r²SCAN run on amorphous InGaO_x (In/Ga = 1/5), O atom (bonded to 2 In and 1 Ga; 3.95 Å from the defect) at an O vacancy (charge 0; the missing O was bonded to 1 In and 2 Ga; nearest metals Ga at 1.4 Å, In at 1.7 Å, Ga at 2.6 Å, Ga at 3.5 Å and Ga at 3.5 Å) (remark: not checked against measurements; a learned potential made the glass; includes a lasting rearrangement of the glass; with the core hole its sign may differ) finished: initial-state O 1s binding-energy shift (relative to its element's mean in the defect-free film) = -0.25 eV, initial-state O 1s binding-energy shift (relative to the same atom without the defect) = -0.24 eV
HSE run on β-gallium sesquioxide (#12), Li(Ga)–Si(Ga) center, ground-state structure at each charge state q (remark: not checked against measurements) finished: transition level above valence band (+1/0) = 1.12 eV, pressure coefficient of the transition level's height above the valence band (+1/0) = -3 meV/GPa, pressure coefficient of the transition level's depth below the conduction band (+1/0) = 49 meV/GPa
r2SCAN on HSE06 geometries run on zinc-blende SiGe (F-43m), Sn on Ge's site next to a vacancy of Si, an ordered alloy, charge 0, spin 1, about C3v symmetry, nucleus: Ge with 3 Si at 2.40 to 2.45 Å, with the most spin, mean of 3 alike (remark: the ground state is unsure; probably depends on the cell's size) finished: net spin on the atom (in its Voronoi cell) = 0.238 electrons
GGA-PBEsol run on α-cristobalite SiO2(101) with 4.9 single silanols per nm², band of the antisymmetric Si-C stretch of CH3 bonded to Si (mixed with the rock of CH3 bonded to Si; 2 modes per cell) at the reacting site before the step O-SiMe3* + AlCl3 → O-AlCl2* + SiMe3Cl (earlier: SiMe3(NMe2) binds at O-H and loses NMe2 as HNMe2), 1.6 nm² cell finished: mean length of the stretching bonds = 1.865 Å